## tetragonal ZrNb2Al [P4/mmm, No. 123]
MS0 results
formation energy: -0.10 eV per atom

## rhombohedral Ge4As7N [R3, No. 146]
vdW-DF2 results
formation energy: 0.28 eV per atom

## monoclinic Co3PdNi8 [C2/m, No. 12]
HSE06 results
remark: doubtful: the cell isn't fully relaxed
formation energy: -0.18 eV per atom

## tetragonal LaAgIn3 [I4mm, No. 107]
rVV10 results
remark: doubtful: it includes the strain energy of another functional's geometry
formation energy: -0.31 eV per atom